Calculated properties

According to rev-vdW-DF2, a bilayer of ZrSSe (Se-Zr-S from the bottom) on SnS2 midway between AbC AcB and AbC BaC stacking (sites lettered from the bottom, anions in capitals, strained to a common lattice) (remark: not checked against measurements; sensitive to the choice of valence shells) has an energy relative to AbC AcB stacking of 10.23 meV per unit cell and an interlayer spacing between the facing atomic planes of 3.110 Å.